Computed values

Hf2Ni2Al in Cmmm | r²SCAN | average Bader volume of Hf 14.9 Å^3 | average Bader volume of Ni 17.6 Å^3 | average Bader volume of Al 15.4 Å^3
Cs2AuI6Br in I4/mmm | r2SCAN+rVV10 | average Bader volume of Cs 44.1 Å^3 | average Bader volume of Au 21.4 Å^3 | average Bader volume of I 48.9 Å^3 | average Bader volume of Br 27.8 Å^3
Sc3Ag in Imma | r²SCAN | average Bader volume of Sc 15.5 Å^3 | average Bader volume of Ag 38.3 Å^3
Y3RuSn3 in C2/m | r²SCAN | average Bader volume of Y 17.5 Å^3 | average Bader volume of Ru 26.1 Å^3 | average Bader volume of Sn 32.4 Å^3
GePTe in Pnna | r2SCAN+rVV10 | average Bader volume of Ge 18.1 Å^3 | average Bader volume of P 27.6 Å^3 | average Bader volume of Te 40.9 Å^3
fluorite cadmium(II) fluoride in Fm-3m | r²SCAN | average Bader volume of Cd 13.6 Å^3 | average Bader volume of F 12.7 Å^3
BaSrAs in F-43m | r2SCAN+rVV10 | average Bader volume of Ba 32.9 Å^3 | average Bader volume of Sr 24.9 Å^3 | average Bader volume of As 52.6 Å^3
LaMg11Rh in C2/m | r²SCAN | average Bader volume of La 29.1 Å^3 | average Bader volume of Mg 14.6 Å^3 | average Bader volume of Rh 74.3 Å^3
HgSn2I4 in R-3m | r2SCAN+rVV10 | average Bader volume of Hg 45.7 Å^3 | average Bader volume of Sn 25.0 Å^3 | average Bader volume of I 46.6 Å^3
Ce4CS3 in P2/c | r²SCAN | average Bader volume of Ce 21.1 Å^3 | average Bader volume of C 20.5 Å^3 | average Bader volume of S 27.1 Å^3
Mg2Pd3Sb2 in R3m | r²SCAN | average Bader volume of Mg 6.1 Å^3 | average Bader volume of Pd 22.1 Å^3 | average Bader volume of Sb 26.4 Å^3
BaY2ZnO5 in Pnma | r²SCAN | average Bader volume of Ba 22.9 Å^3 | average Bader volume of Y 12.1 Å^3 | average Bader volume of Zn 9.4 Å^3 | average Bader volume of O 13.6 Å^3
CaAl2B28 in P1 | r²SCAN | average Bader volume of Ca 11.3 Å^3 | average Bader volume of Al 4.2 Å^3 | average Bader volume of B 8.1 Å^3
BaSr2MgO in P4/mmm | r2SCAN+rVV10 | average Bader volume of Ba 33.4 Å^3 | average Bader volume of Sr 24.0 Å^3 | average Bader volume of Mg 55.6 Å^3 | average Bader volume of O 18.3 Å^3
Ti6Ga2C in P-62m | r²SCAN | average Bader volume of Ti 12.4 Å^3 | average Bader volume of Ga 22.0 Å^3 | average Bader volume of C 14.3 Å^3
KHg(HF2)F4 in P-1 | r²SCAN | average Bader volume of K 20.1 Å^3 | average Bader volume of Hg 14.5 Å^3 | average Bader volume of H 0.8 Å^3 | average Bader volume of F 15.6 Å^3
Ba5In5O12 in P-1 | r²SCAN | average Bader volume of Ba 23.9 Å^3 | average Bader volume of In 15.0 Å^3 | average Bader volume of O 14.9 Å^3
Fe5Co6Zn in Immm | r²SCAN | average Bader volume of Fe 10.8 Å^3 | average Bader volume of Co 11.9 Å^3 | average Bader volume of Zn 11.2 Å^3
KAg2CuSe2 in C2/m | r²SCAN | average Bader volume of K 21.6 Å^3 | average Bader volume of Ag 19.1 Å^3 | average Bader volume of Cu 15.2 Å^3 | average Bader volume of Se 30.6 Å^3
ZrTi6Bi6 in P6/mmm | r²SCAN | average Bader volume of Zr 18.4 Å^3 | average Bader volume of Ti 13.2 Å^3 | average Bader volume of Bi 30.6 Å^3
IrGe13Si17P in Pm | r²SCAN | average Bader volume of Ir 29.1 Å^3 | average Bader volume of Ge 22.5 Å^3 | average Bader volume of Si 19.1 Å^3 | average Bader volume of P 23.0 Å^3
NbNi15Cu4 in P4/mmm | r²SCAN | average Bader volume of Nb 11.8 Å^3 | average Bader volume of Ni 11.0 Å^3 | average Bader volume of Cu 10.6 Å^3
LiCaBrCl2 in P21/m | r2SCAN+rVV10 | average Bader volume of Li 3.9 Å^3 | average Bader volume of Ca 13.5 Å^3 | average Bader volume of Br 39.0 Å^3 | average Bader volume of Cl 34.1 Å^3
Ra2CdO2Cl2 in C2/m | r2SCAN+rVV10 | average Bader volume of Ra 29.9 Å^3 | average Bader volume of Cd 19.3 Å^3 | average Bader volume of O 16.5 Å^3 | average Bader volume of Cl 32.3 Å^3
Ca4Rh9Ga5 in R-3m | r²SCAN | average Bader volume of Ca 13.4 Å^3 | average Bader volume of Rh 20.9 Å^3 | average Bader volume of Ga 13.8 Å^3
Ba2GaSbN in P21/m | r2SCAN+rVV10 | average Bader volume of Ba 28.9 Å^3 | average Bader volume of Ga 20.5 Å^3 | average Bader volume of Sb 44.9 Å^3 | average Bader volume of N 19.2 Å^3
HfZrBi in Pnma | r²SCAN | average Bader volume of Hf 20.1 Å^3 | average Bader volume of Zr 18.9 Å^3 | average Bader volume of Bi 31.5 Å^3
TlMgMnTe3 in P21/m | r2SCAN+rVV10 | average Bader volume of Tl 30.8 Å^3 | average Bader volume of Mg 7.3 Å^3 | average Bader volume of Mn 14.6 Å^3 | average Bader volume of Te 43.6 Å^3
Sc3Ru2Rh in P4/mmm | r²SCAN | average Bader volume of Sc 10.0 Å^3 | average Bader volume of Ru 22.6 Å^3 | average Bader volume of Rh 22.7 Å^3
Sc12Cr5C15 in P-62m | r²SCAN | average Bader volume of Sc 10.4 Å^3 | average Bader volume of Cr 14.3 Å^3 | average Bader volume of C 14.4 Å^3
Li4P3 in Pnma | r²SCAN | average Bader volume of Li 3.7 Å^3 | average Bader volume of P 31.7 Å^3
YNi2Ga3 in P6/mmm | r²SCAN | average Bader volume of Y 15.4 Å^3 | average Bader volume of Ni 14.3 Å^3 | average Bader volume of Ga 16.0 Å^3